{"formula": "180° domain wall parallel to (11-20) in ZnO (wurtzite, P6_3mc)", "case": "inversion domain boundary of armchair type, +3% equibiaxial strain ⊥ c", "xc": "HSE06 on r2SCAN+rVV10 geometries", "remark": "not checked against measurements", "domain wall energy per unit area [mJ/m²]": 138.2, "DW migration barrier (whole wall, one step) [mJ/m²]": 87.0}